crystal & symmetry & case & functional & remark & result \\
\hline
wurtzite AlN & - & defect pair of a Ge substitutional on Al and a Zn substitutional on Al, charge -1, spin 1/2, about C1 symmetry & r2SCAN on HSE06 geometries & this charge is never the stable one & net spin on all the Al atoms 0.17 electrons; net spin on all the Ge atoms 0.27 electrons; net spin on all the N atoms 0.56 electrons; net spin on all the Zn atoms 0.00 electrons \\
α-Al$_{2}$O$_{3}$ & - & Au substitutional on Al, charge 0, spin 1, about C3 symmetry & HSE06 & - & net spin on all the Al atoms -0.01 electrons; net spin on all the Au atoms 0.97 electrons; net spin on all the O atoms 1.04 electrons \\
o-HfO$_{2}$ & Pca2$_{1}$ & defect pair of an Al substitutional on Hf and a Ta substitutional on Hf, charge +1, spin 1/2, about C1 symmetry & PBEsol on HSE06 geometries & the electron may be partly the host's own & net spin on all the Al atoms -0.01 electrons; net spin on all the Hf atoms -0.01 electrons; net spin on all the O atoms 1.02 electrons; net spin on all the Ta atoms 0.00 electrons \\
monoclinic ZrO$_{2}$ & - & defect pair of an Al substitutional on Zr and a N substitutional on O, charge +1, spin 1/2, on the O site with 3 Zr at a mean 2.09 Å, about C1 symmetry & DD-PBE0 on HSE06 geometries & this charge is never the stable one & net spin on all the Al atoms 0.00 electrons; net spin on all the N atoms 0.78 electrons; net spin on all the O atoms 0.21 electrons; net spin on all the Zr atoms 0.00 electrons \\
4H-SiC & - & defect pair of an Al substitutional on Si and antisite C on the Si sublattice, 4H polytype, charge 0, spin 1/2, on the quasi-cubic site of Si and the quasi-cubic site of Si, about C1 symmetry & HSE06 & - & net spin on all the Al atoms 0.05 electrons; net spin on all the C atoms 0.92 electrons; net spin on all the Si atoms 0.03 electrons \\
HfZrO$_{4}$ & Pc & defect pair of an Al substitutional on Zr and a W substitutional on Hf, polar orthorhombic phase, Hf and Zr in alternate (001) planes, charge -3, spin 1, about C1 symmetry & PBEsol on HSE06 geometries & - & net spin on all the Al atoms 0.01 electrons; net spin on all the Hf atoms 0.08 electrons; net spin on all the O atoms 0.49 electrons; net spin on all the W atoms 1.38 electrons; net spin on all the Zr atoms 0.04 electrons \\
beta-Si$_{3}$N$_{4}$ & P6$_{3}$/m & defect pair of an Al substitutional on Si and a Hf substitutional on Si, charge 0, spin 1/2, about Cs symmetry & r2SCAN on HSE06 geometries & - & net spin on all the Al atoms 0.00 electrons; net spin on all the Hf atoms -0.01 electrons; net spin on all the N atoms 1.01 electrons; net spin on all the Si atoms 0.00 electrons \\
rutile SnO$_{2}$ & - & defect pair of an Al substitutional on Sn and a N substitutional on O, charge -1, spin 1/2, about C2v symmetry & PBEsol on HSE06 geometries & - & net spin on all the Al atoms -0.01 electrons; net spin on all the N atoms 0.87 electrons; net spin on all the O atoms 0.15 electrons; net spin on all the Sn atoms -0.01 electrons \\